{"formula": "one N2 molecule on free-standing monolayer 1H-MoS2 with a vacancy of one Mo and all its six S neighbours", "xc": "RPBE-D3(0) on r2SCAN+rVV10 geometries", "remark": "r2SCAN+rVV10 missed its lab check on the few such cases measured; the empty opening is metastable; the gas bonds to the opening on its way, and may stay there; the molecule can also react with the sheet; partly strain, at r2SCAN+rVV10's lattice constant", "permeation transition-state energy relative to the gas phase [eV]": 0.131, "permeation barrier from the physisorbed state [eV]": 0.273}
{"formula": "one He atom on free-standing monolayer 1H-MoSe2 with O in place of one Se of the upper face", "xc": "RPBE-D3(0) on r2SCAN+rVV10 geometries", "remark": "r2SCAN+rVV10 missed its lab check on the few such cases measured; partly strain, at r2SCAN+rVV10's lattice constant", "permeation transition-state energy relative to the gas phase [eV]": 4.91, "barrier to pass through the sheet from the upper-side physisorption well [eV]": 4.95}
{"formula": "one neon atom on suspended monolayer 1H-MoSe2 with a single top-side selenium vacancy", "xc": "r2SCAN+rVV10", "remark": "r2SCAN+rVV10 missed its lab check on the few such cases measured; new bonds form within the sheet", "energy change from the free gas to the well inside the opening [eV]": 2.26}